First-principles data

| formula | system | theory | remark | result |
|---|---|---|---|---|
| bare Mo(110) following chlorine adsorption, 1.2 × 10¹⁴ cm⁻² Cl added | reaction Cl(g) → Cl(surface), 0.84 nm² cell | r²SCAN+rVV10 | this method missed its lab check | mean energy change of the reaction on going from zero to this coverage -4.58 eV |
| 4H-SiC(0001), with one H on each top Si atom, after adsorbing 12.2 H per nm² | reaction 1/2 H2(g) → H(surface), 0.98 nm² cell | r²SCAN+rVV10 | this method missed its lab check on metals; a rebuilt layer, which a real surface needn't reach; on the hexagonally stacked one of this polytype's two terraces | mean energy change of the reaction on going from zero to this coverage 0.20 eV; ΔEr averaged over the coverage interval starting at 8.1 nm⁻² and ending at this coverage 0.29 eV |
| AlN(10-10), with one NH2 on each top Al and one H on each top N, after replacing 4.3 NH2 per nm² by Cl | reaction NH2(surface) + HCl(g) → Cl(surface) + NH3(g), 0.93 nm² cell | (RPA+rSE)@PBEsol//r²SCAN+rVV10 | not checked against measurements | mean energy change of the reaction on going from zero to this coverage -0.98 eV |
| Si0.5Ge0.5(100)-(2×1), with one H on each dimer atom, after replacing 1.6 H per nm² by F | reaction H(surface) + HF(g) → F(surface) + H2(g), 1.23 nm² cell | (RPA+rSE)@PBEsol//r²SCAN+rVV10 | r2SCAN+rVV10 missed its lab check on metals; one random arrangement of the alloy | mean energy change of the reaction on going from zero to this coverage -1.16 eV |
| rearranged configuration of a-Si₃N₄ with surface NH₂ and NH after F-for-NH₂ substitution at 3.4 nm⁻² | reaction NH2(surface) + 1/2 F2(g) → F(surface) + 1/2 N2(g) + H2(g), 1.16 nm² cell | rev-vdW-DF2//r²SCAN+rVV10 | not checked against measurements; its edge-sharing tetrahedra may be unusually reactive; one patch of a glass that a learned potential made | mean energy change of the reaction on going from zero to this coverage -2.69 eV |
| initially bare RuAl(110), after adsorbing 1.0 S per nm² | reaction S(g) → S(surface), 1.00 nm² cell | RPBE//r²SCAN+rVV10 | r2SCAN+rVV10 missed its lab check; r2SCAN+rVV10's magnetism here may be an artefact | mean energy change of the reaction on going from zero to this coverage -4.74 eV |
| bare Ag(100) following bromine adsorption, 0.8 × 10¹⁴ cm⁻² Br added | reaction Br(g) → Br(surface), 1.33 nm² cell | r²SCAN+rVV10 | this method missed its lab check | mean energy change of the reaction on going from zero to this coverage -3.26 eV |
| rearranged form of bare β-Ga2O3(010), after adsorbing 10.2 H per nm² | reaction 1/2 H2(g) → H(surface), 1.37 nm² cell | rev-vdW-DF2//r²SCAN+rVV10 | not checked against measurements; a rebuilt layer, which a real surface needn't reach | mean energy change of the reaction on going from zero to this coverage -0.49 eV; ΔEr averaged over the coverage interval starting at 7.3 nm⁻² and ending at this coverage -0.34 eV |
| siloxane-bridged α-quartz SiO₂(0001) with 1.4 HF/nm² adsorbed on the bare surface | reaction HF(g) → HF(surface, split or whole), 1.44 nm² cell | rev-vdW-DF2//r²SCAN+rVV10 | not checked against measurements; a rebuilt layer, which a real surface needn't reach | mean energy change of the reaction on going from zero to this coverage -1.32 eV; ΔEr averaged over the coverage interval starting at 0.7 nm⁻² and ending at this coverage -1.30 eV |
| bare 2×1-reconstructed diamond(100), dimers symmetric, following fluorine adsorption to 23.7 × 10¹⁴ cm⁻² | reaction F(g) → F(surface), 1.01 nm² cell | RPBE//r²SCAN+rVV10 | r2SCAN+rVV10 missed its lab check on metals; a rebuilt layer, which a real surface needn't reach; r2SCAN+rVV10's magnetism here may be an artefact | mean energy change of the reaction on going from zero to this coverage -3.67 eV |
| initially bare Ir(111), after adsorbing 15.7 Br per nm² | reaction 1/2 Br2(g) → Br(surface), 0.76 nm² cell | rev-vdW-DF2//r²SCAN+rVV10 | r2SCAN+rVV10 missed its lab check; a rebuilt layer, which a real surface needn't reach | mean energy change of the reaction on going from zero to this coverage -0.92 eV; ΔEr averaged over the coverage interval starting at 11.8 nm⁻² and ending at this coverage -0.38 eV |
| clean (2×2) adatom-reconstructed Si(111) surface, with rest atoms, after uptake of 2.6 H atoms/nm² | reaction 1/2 H2(g) → H(surface), 1.53 nm² cell | RPBE//r²SCAN+rVV10 | r2SCAN+rVV10 missed its lab check on metals; a rebuilt layer, which a real surface needn't reach | mean energy change of the reaction on going from zero to this coverage -0.86 eV; ΔEr averaged over the coverage interval starting at 1.3 nm⁻² and ending at this coverage -0.99 eV |
| wurtzite ZnO(0001) hydroxylated with 5.6 bridging OH per nm², after substitution of 5.5 OH per nm² by Cl | reaction OH(surface) + 1/2 Cl2(g) → Cl(surface) + 1/2 O2(g) + 1/2 H2(g), 1.08 nm² cell | rev-vdW-DF2//r²SCAN+rVV10 | not checked against measurements; the polar slab has an unscreened field | mean energy change of the reaction on going from zero to this coverage 0.67 eV |
| initially bare anatase TiO2(101), after replacing 5.2 O per nm² by 2 Br each | reaction O(surface) + Br2(g) → 2 Br(surface) + 1/2 O2(g), 1.16 nm² cell | HSE06//r²SCAN+rVV10 | not checked against measurements; a rebuilt layer, which a real surface needn't reach | mean energy change of the reaction on going from zero to this coverage 1.39 eV |
| partially I-substituted Ge(111):H (one H per top Ge atom, 7.2 H nm⁻² exchanged for I) | reaction H(surface) + HI(g) → I(surface) + H2(g), 1.25 nm² cell | r²SCAN+rVV10 | this method missed its lab check on metals | mean energy change of the reaction on going from zero to this coverage -0.83 eV; ΔEr averaged over the coverage interval starting at 4.8 nm⁻² and ending at this coverage -0.59 eV |
| hydroxylated α-Al₂O₃(0001) (15.3 μ-OH nm⁻²) after Br-for-OH substitution at 10.2 nm⁻² | reaction OH(surface) + 1/2 Br2(g) → Br(surface) + 1/2 O2(g) + 1/2 H2(g), 1.37 nm² cell | rev-vdW-DF2//r²SCAN+rVV10 | not checked against measurements; a rebuilt layer, which a real surface needn't reach | mean energy change of the reaction on going from zero to this coverage 2.44 eV |
| structurally rearranged, initially clean (001) face of monoclinic HfO₂ that has adsorbed 11.4 HCl molecules per square nanometer | reaction HCl(g) → HCl(surface, split or whole), 1.05 nm² cell | rev-vdW-DF2//r²SCAN+rVV10 | not checked against measurements; a rebuilt layer, which a real surface needn't reach | mean energy change of the reaction on going from zero to this coverage -1.15 eV; ΔEr averaged over the coverage interval starting at 8.5 nm⁻² and ending at this coverage -0.81 eV |
| bare Cu(110) following chlorine adsorption, 11.2 × 10¹⁴ cm⁻² Cl added | reaction 1/2 Cl2(g) → Cl(surface), 0.72 nm² cell | rev-vdW-DF2//r²SCAN+rVV10 | r2SCAN+rVV10 missed its lab check; a rebuilt layer, which a real surface needn't reach | mean energy change of the reaction on going from zero to this coverage -1.68 eV; ΔEr averaged over the coverage interval starting at 8.4 nm⁻² and ending at this coverage -0.79 eV |
| bare Al(100) following oxygen adsorption, 3.1 × 10¹⁴ cm⁻² O added | reaction 1/2 O2(g) → O(surface), 1.27 nm² cell | rev-vdW-DF2//r²SCAN+rVV10 | r2SCAN+rVV10 missed its lab check; a rebuilt layer, which a real surface needn't reach | mean energy change of the reaction on going from zero to this coverage -4.59 eV; ΔEr averaged over the coverage interval starting at 0.8 nm⁻² and ending at this coverage -4.72 eV |
| (010) surface of NiSi (indexed in Pnma with b as the shortest axis), initially clean, following adsorption of 7.1 bromine atoms per nm² | reaction 1/2 Br2(g) → Br(surface), 1.13 nm² cell | RPBE//r²SCAN+rVV10 | not checked against measurements; a rebuilt layer, which a real surface needn't reach; the starting surface has a lower form | mean energy change of the reaction on going from zero to this coverage -1.17 eV; ΔEr averaged over the coverage interval starting at 3.5 nm⁻² and ending at this coverage -0.82 eV |
| Br-substituted m-ZrO₂(1̄11), initially bare, with 5.3 O per nm² removed and 2 Br added for each | reaction O(surface) + Br2(g) → 2 Br(surface) + 1/2 O2(g), 1.33 nm² cell | HSE06//r²SCAN+rVV10 | not checked against measurements; a rebuilt layer, which a real surface needn't reach | mean energy change of the reaction on going from zero to this coverage 0.82 eV |
| HBr-treated amorphous InGaZnO₄ (bare before treatment, 0.9 HBr/nm² adsorbed) | reaction HBr(g) → HBr(surface, split or whole), 1.16 nm² cell | HSE06//r²SCAN+rVV10 | not checked against measurements; one patch of a glass that a learned potential made | mean energy change of the reaction on going from zero to this coverage -2.55 eV |
| initially bare InP(110), after adsorbing 2.7 F per nm² | reaction F(g) → F(surface), 1.47 nm² cell | HSE06//r²SCAN+rVV10 | r2SCAN+rVV10 missed its lab check on metals; a rebuilt layer, which a real surface needn't reach | mean energy change of the reaction on going from zero to this coverage -4.09 eV |
| bare Pd(110) following chlorine adsorption, 18.7 × 10¹⁴ cm⁻² Cl added | reaction Cl(g) → Cl(surface), 0.86 nm² cell | RPBE//r²SCAN+rVV10 | r2SCAN+rVV10 missed its lab check; a rebuilt layer, which a real surface needn't reach; its electronic state is in doubt; r2SCAN+rVV10's magnetism here may be an artefact | mean energy change of the reaction on going from zero to this coverage -2.06 eV |